First-principles data

compound	case	method	remark	average formation energy per adsorbate with respect to solid Cu, CH$_{4}$ gas and H$_{2}$ gas, 5.0 adsorbates/nm² [eV]
adlayer of CuCp on Al/Cu-terminated θ-CuAl2(101)	1.41 nm² of surface per periodic cell	r2SCAN+rVV10//rev-vdW-DF2	not checked against measurements; may be far too high, as forms that rebuild the surface were set aside	6.65